{"formula": "cleavage of the Si–N bond of the silicon nitride cluster model SiF₃-NHSiH₃ by NH₃ in aqueous solution", "case": "3 additional explicit water molecules, 1 M etchant, associative mechanism", "xc": "LC-ωPBE-D3(BJ)/SMD//B3LYP-D4", "remark": "this method missed its lab check; the change with temperature is unreliable; ωB97M-V's Si-N barriers are far below those from measured etch rates", "log10 of the Eyring rate constant per bond (s⁻¹) at 80 °C and 1 M etchant": 4.5}
{"formula": "MgO", "case": "boron interstitial", "xc": "DFT (r2SCAN)", "Q_Bader(B), q = +3 [e]": 2.34, "Q_Bader(B), q = 0 [e]": -0.04, "Q_Bader(B), q = -1 [e]": -0.71}
{"formula": "W(CO)₂ on W(110)", "xc": "RPBE//rev-vdW-DF2", "remark": "the same calculation in rev-vdW-DF2 missed its lab check", "E_form using solid W and CH₄, H₂O and H₂ gases as references [eV]": 2.87}
{"formula": "GeH₂F⁺ + H + 2e⁻ channel in electron ionization of gaseous GeH₃F", "xc": "PBE0-D3(BJ)//ωB97X-D3(BJ)", "remark": "not checked against measurements", "thermochemical threshold at 0 K [eV]": 11.73}